DFT results

GeSb2S2Te2 in R3m was studied in optB88-vdW, where its lowest Γ-point phonon frequency excluding acoustic modes (imaginary reported as negative) equals 40.16 cm⁻¹. Within PET-OMat-S (machine-learned potential), InGaSb2 in P3m1 is found to have a lowest Γ-point phonon frequency excluding acoustic modes (imaginary reported as negative) of 31.58 cm⁻¹. Within PET-OMAD-S (machine-learned potential), TiTaRu4Al2 in R-3m is found to have a lowest Γ-point phonon frequency excluding acoustic modes (imaginary reported as negative) of 130.7 cm⁻¹. Within PBE, YSc2In2N5 in I4mm is found to have a lowest Γ-point phonon frequency excluding acoustic modes (imaginary reported as negative) of 90.04 cm⁻¹. Within PET-OMat-S (machine-learned potential), NbW2CrP2 in P4mm is found to have a lowest Γ-point phonon frequency excluding acoustic modes (imaginary reported as negative) of 100.8 cm⁻¹. AuIn2Sn2 in Fmm2 was studied in PET-OMAD-S (machine-learned potential) (remark: doubtful), where its lowest Γ-point phonon frequency excluding acoustic modes (imaginary reported as negative) equals 26.25 cm⁻¹. HfMoN2O2 in C2/m was studied in PBEsol, where its lowest Γ-point phonon frequency excluding acoustic modes (imaginary reported as negative) equals -161.2 cm⁻¹. Mg2NiZnSn2 in R3m was studied in PET-OMat-S (machine-learned potential), where its lowest Γ-point phonon frequency excluding acoustic modes (imaginary reported as negative) equals 69.22 cm⁻¹. ZnSnO3 in C2/m was studied in PBE, where its lowest Γ-point phonon frequency excluding acoustic modes (imaginary reported as negative) equals 81.43 cm⁻¹. ordered In0.5Ga0.5Se0.5Te0.5 in Cm was studied in PET-OMat-S+D3(BJ) (machine-learned potential), where its lowest Γ-point phonon frequency excluding acoustic modes (imaginary reported as negative) equals 35.24 cm⁻¹. YAgIn in I4mm was studied in PET-OMat-S (machine-learned potential), where its lowest Γ-point phonon frequency excluding acoustic modes (imaginary reported as negative) equals 95.76 cm⁻¹. WSiC2 in R3m was studied in PBEsol, where its lowest Γ-point phonon frequency excluding acoustic modes (imaginary reported as negative) equals 132.3 cm⁻¹. Within SevenNet-l3i5 (machine-learned potential), HfMoN2 in P-6m2 is found to have a lowest Γ-point phonon frequency excluding acoustic modes (imaginary reported as negative) of 124.5 cm⁻¹. Pd6GeSi2 in P-62m was studied in PBEsol, where its lowest Γ-point phonon frequency excluding acoustic modes (imaginary reported as negative) equals 43.40 cm⁻¹. Within PBEsol, TaNbN in P3m1 is found to have a lowest Γ-point phonon frequency excluding acoustic modes (imaginary reported as negative) of 136.6 cm⁻¹. Within MACE-MPA-0 (machine-learned potential), ordered Cd0.4Hg0.6Se0.2Te0.8 in Imm2 is found to have a lowest Γ-point phonon frequency excluding acoustic modes (imaginary reported as negative) of 21.71 cm⁻¹. InGaAlAs3 in P3m1 was studied in MACE-MPA-0+D3(BJ) (machine-learned potential), where its lowest Γ-point phonon frequency excluding acoustic modes (imaginary reported as negative) equals 44.51 cm⁻¹. ordered In0.2Ga0.8P0.6As0.4 in Cm was studied in PBEsol, where its lowest Γ-point phonon frequency excluding acoustic modes (imaginary reported as negative) equals 54.33 cm⁻¹. Within PBE, Ga3B2As4Sb in R3m is found to have a lowest Γ-point phonon frequency excluding acoustic modes (imaginary reported as negative) of 37.77 cm⁻¹. ordered Hf0.5Ti0.5Si2 in P2/c was studied in PET-OMAD-S (machine-learned potential), where its lowest Γ-point phonon frequency excluding acoustic modes (imaginary reported as negative) equals 85.86 cm⁻¹. ordered RbCl0.5I0.5 in P4/mmm was studied in revPBE+D3(BJ), where its lowest Γ-point phonon frequency excluding acoustic modes (imaginary reported as negative) equals 46.90 cm⁻¹. Within MACE-MPA-0 (machine-learned potential), FeCo2Ni4 in R-3m is found to have a lowest Γ-point phonon frequency excluding acoustic modes (imaginary reported as negative) of 63.00 cm⁻¹. Within MACE-MPA-0 (machine-learned potential), ordered Na0.5Li0.5O2 in P2/m is found to have a lowest Γ-point phonon frequency excluding acoustic modes (imaginary reported as negative) of 93.15 cm⁻¹. Within PET-MAD-S 1.6 (machine-learned potential), NbRu2Al in P4/mmm is found to have a lowest Γ-point phonon frequency excluding acoustic modes (imaginary reported as negative) of 145.4 cm⁻¹. Within PBEsol, TiSiC2 in R3m is found to have a lowest Γ-point phonon frequency excluding acoustic modes (imaginary reported as negative) of 163.6 cm⁻¹. Within PBEsol, TiCrC2 in R-3m is found to have a lowest Γ-point phonon frequency excluding acoustic modes (imaginary reported as negative) of 178.8 cm⁻¹. Within PBEsol, SnSi2Ge3 in P3m1 is found to have a lowest Γ-point phonon frequency excluding acoustic modes (imaginary reported as negative) of 48.52 cm⁻¹. IrWO5 in Amm2 was studied in PET-OMat-S (machine-learned potential), where its lowest Γ-point phonon frequency excluding acoustic modes (imaginary reported as negative) equals 88.15 cm⁻¹. Within Stillinger-Weber (force field), ordered Hg0.8Zn0.2S in R3m is found to have a lowest Γ-point phonon frequency excluding acoustic modes (imaginary reported as negative) of 32.58 cm⁻¹. Within MACE-MPA-0 (machine-learned potential), CoNiGeSi in Pmn21 is found to have a lowest Γ-point phonon frequency excluding acoustic modes (imaginary reported as negative) of 122.5 cm⁻¹. Within PBE, Ru3Ni in Cmc21 is found to have a lowest Γ-point phonon frequency excluding acoustic modes (imaginary reported as negative) of 130.3 cm⁻¹. NaCuCl2 in P3m1 was studied in PET-OMAD-S+D3(BJ) (machine-learned potential), where its lowest Γ-point phonon frequency excluding acoustic modes (imaginary reported as negative) equals 24.76 cm⁻¹.